1. (010) B2FeNi surface [Pmc21, no. 26], 7.8 Å thick film: DFT-PBE (remark: doubtful: it includes the strain energy of another functional's geometry) surface energy per unit area 2.69 J/m^2
2. Si2CGe [P3m1], (11-20) surface, 8.7 Å film: RPBE (remark: doubtful: it includes the strain energy of another functional's geometry) surface energy per unit area 0.09 J/m^2
3. (11-20) Cu5Zn2 surface [R-3m, no. 166], 6.6 Å thick film: PET-OMat-S (machine-learned potential) surface energy per unit area 1.42 J/m^2
4. (001) Ni5Pd surface [P2/m, no. 10], 12.2 Å thick film: MEAM (force field) surface energy per unit area 1.64 J/m^2
5. (100) In2STe surface [Pmn21, no. 31], 4.2 Å thick film: rev-vdW-DF2 (remark: doubtful: it includes the strain energy of another functional's geometry) surface energy per unit area 0.22 J/m^2
6. FeSb (iron monoantimonide) [P63/mmc, no. 194], (10-10)-oriented surface, 6.8 Å thick film: DFT-PBEsol surface energy per unit area 1.45 J/m^2
7. CrSn2 [P6222], (0001) surface, 12.4 Å film: PET-OMat-S (machine-learned potential) surface energy per unit area 0.35 J/m^2
8. wurtzite GaN [P63mc], (10-10) surface, 5.5 Å film: DFT-PBE surface energy per unit area 1.50 J/m^2
9. (11-20) As3Ga2In2P surface [R3m, no. 160], 4.1 Å thick film: DFT-r2SCAN (remark: doubtful: it includes the strain energy of another functional's geometry) surface energy per unit area 0.47 J/m^2
10. (11-20) NaNbSSe surface [P-6m2, no. 187], 5.1 Å thick film: DFT-PBE (remark: doubtful: it includes the strain energy of another functional's geometry) surface energy per unit area 0.95 J/m^2
11. (110) AlNi2Ti surface [Fm-3m, no. 225], 4.2 Å thick film: PET-OMat-S (machine-learned potential) surface energy per unit area 1.77 J/m^2
12. (10-10) MoN2Ta surface [P-3m1, no. 164], 4.9 Å thick film: DFT-PBE (remark: doubtful: it includes the strain energy of another functional's geometry) surface energy per unit area 1.91 J/m^2
13. (010) Ge2MoTi surface [P-6m2, no. 187], 9.1 Å thick film: DFT-PBE surface energy per unit area 1.60 J/m^2
14. (010) Al2AsSb surface [Cm, no. 8], 7.9 Å thick film: DFT (LDA) (remark: doubtful: it includes the strain energy of another functional's geometry) surface energy per unit area 0.76 J/m^2
15. HfTiO4 (hafnium titanate) [Pmn21, no. 31], (100)-oriented surface, 5.8 Å thick film: SevenNet-l3i5 (machine-learned potential) surface energy per unit area 0.33 J/m^2
16. (0001) In3Ni2 surface [P-3m1, no. 164], 5.4 Å thick film: PET-OMAD-S (machine-learned potential) surface energy per unit area 1.11 J/m^2
17. (110) chalcopyrite CGSe surface, 5.9 Å thick film: DFT-PBE (remark: doubtful: it includes the strain energy of another functional's geometry) surface energy per unit area 0.28 J/m^2
18. TiN (titanium(III) nitride), (001)-oriented surface, 18.9 Å thick film: DFT-PBE (remark: doubtful: it includes the strain energy of another functional's geometry) surface energy per unit area 1.32 J/m^2
19. ZrO2 [P42/nmc], (100) surface, 7.2 Å film: SevenNet-0 (machine-learned potential) surface energy per unit area 0.91 J/m^2 [measured: ZrO2 (tetragonal, P42/nmc): mean surface energy = 0.9 J/m² (nanostructure, surface enthalpy, nanocrystalline samples, area from XRD crystallite size, oxide melt solution calorimetry)]
20. (11-20) InY2 surface [P63/mmc, no. 194], 8.0 Å thick film: DFT-PBE (remark: doubtful: it includes the strain energy of another functional's geometry) surface energy per unit area 0.93 J/m^2
21. (11-20) CdMgSSe surface [R3m, no. 160], 4.2 Å thick film: MACE-MPA-0 (machine-learned potential) surface energy per unit area 0.30 J/m^2
22. (010) NbW3 surface [Cmmm, no. 65], 4.5 Å thick film: DFT-PBE (remark: doubtful: it includes the strain energy of another functional's geometry) surface energy per unit area 2.94 J/m^2
23. (100) AsBGa2Sb2 surface [Imm2, no. 44], 5.9 Å thick film: DFT (LDA) surface energy per unit area 0.68 J/m^2
24. (110) Co2FeMn surface [P4mm, no. 99], 6.9 Å thick film: SevenNet-0 (machine-learned potential) surface energy per unit area 2.15 J/m^2